Simulation summary

At the r²SCAN level, CuGe2P3 (Cc) shows a hole eff. mass (3° from ab-plane normal) of 0.096 m_0, an effective mass of holes in the b direction of 1.0 m_0 and a valence-band hole effective mass at an angle of 3° to a of 1.2 m_0. When CuGe2P3 (F-43m) is measured, the hole mass is 0.56 m_e (optical effective mass, p-type, Hall and infrared reflectivity).

At the r²SCAN level, Ni15Co4Ge (P4/mmm) shows a maximum ρλ over the transport axes of 15.6 ×10⁻¹⁶ Ω m² and a charge-current spin polarization Pj of 56 %.

According to r2SCAN+U, CoBO3 (R-3c) has an abs(CQ) for B of 2.75 MHz, a highest-frequency B NQR line of 1.38 MHz, a principal component of the electric field gradient at the oxygen site of -11.8 ×10²¹ V/m², an asymmetry parameter of the electric field gradient at O of 0.13, an abs(CQ) for O of 7.33 MHz and a highest-frequency O NQR line of 2.19 MHz.

According to r²SCAN, IrYSrO6 (P-31c) has an avg. Bader vol. (Sr) of 17.7 Å^3, an avg. Bader vol. (Y) of 12.8 Å^3, an avg. Bader vol. (Ir) of 10.1 Å^3 and an avg. Bader vol. (O) of 15.8 Å^3.

According to r2SCAN+rVV10, Ga7Te10 (R32) has a bulk elastic modulus of 25 GPa.

According to r²SCAN, Pd2Y6O (P21/c) has a shortest Y–O bond length of 2.44 Å and a shortest Y–Pd bond length of 2.82 Å.

According to r2SCAN+rVV10, N2H6B2F8 (P-1) has a hull distance of 51 meV atom⁻¹, an E_coh per atom of 4.34 eV per atom and a crystal density of 2.27 g/cm3.

At the r²SCAN level, InHfAu2 (P4/mmm) shows an avg. Bader vol. (Au) of 23.1 Å^3, an avg. Bader vol. (Hf) of 13.9 Å^3 and an avg. Bader vol. (In) of 18.3 Å^3.

According to r²SCAN, BaAg2In (P63/mmc) has a PDOS(EF) of barium 5d orbitals per eV per atom of Ba of 0.64, a PDOS(EF) of silver 4d orbitals per eV per atom of Ag of 0.067, a PDOS(EF) of indium 5s orbitals per eV per atom of In of 0.044 and a PDOS(EF) of indium 5p orbitals per eV per atom of In of 1.14.

According to r²SCAN, AuCu4Ta (F-43m) has a stiffness matrix element C11 of 308 GPa, a stiffness matrix element C12 of 142 GPa and a stiffness matrix element C44 of 101 GPa.

According to r²SCAN, In2ZrSb (P4mm) has a density of states at the Fermi energy including spin-orbit interaction of 0.41 per eV per atom.

At the r²SCAN level, Al4Mo3Ge2 (C2) shows a stiffness matrix element C11 of 332 GPa, a stiffness matrix element C12 of 77.4 GPa, a stiffness matrix element C13 of 85.5 GPa, a stiffness matrix element C22 of 320 GPa, a stiffness matrix element C23 of 75.8 GPa and a stiffness matrix element C33 of 397 GPa.

At the r2SCAN+rVV10 level, SnGaZnSb3 (Imm2) shows a reflectance dip wavelength of 580 nm and a reflectance at the dip of 40 %.

According to r2SCAN+rVV10, Cs8HBr4Cl3 (R-3m) has an abs(CQ) for Cl of 0.541 MHz and a highest-frequency Cl NQR line of 0.289 MHz.

According to r²SCAN, Zr3BiF15 (P-1) has an average net Bader charge per Bi atom of 2.38 e, an average net Bader charge per Zr atom of 2.92 e and an average net Bader charge per F atom of -0.74 e.

At the r²SCAN level, RbHgIrF6 (P312) shows a principal component of the electric field gradient at the rubidium site of -2.38 ×10²¹ V/m², an asymmetry parameter of the electric field gradient at Rb of 0.00, an abs(CQ) for Rb of 7.68 MHz, a highest-frequency Rb NQR line of 3.84 MHz, a principal component of the electric field gradient at the fluorine site of 13.1 ×10²¹ V/m² and an asymmetry parameter of the electric field gradient at F of 0.75.